Calculated properties

DFT (r2SCAN) run on Au2AgTe4 (space group C2/c) finished: lattice constant a = 10.38 Å, lattice constant b = 14.32 Å, lattice constant c = 7.340 Å
DFT (r2SCAN) run on NbB2 (space group P63/mmc) finished: formation energy = -0.7 eV/atom [experimental value: NbB2 (P6/mmm): formation enthalpy = -251.2 kJ/mol, or -0.8678 eV/atom (298 K)]
HISS run on Hf2Bi3Sb3 (space group Cm) finished: volume = 26 Å³/atom
SOGGA run on TiCo6Al5 (space group Cmmm), (010) face, 12.0 Å thin film finished: density of states within about 0.2 eV of the Fermi level = 0.548 states/eV per atom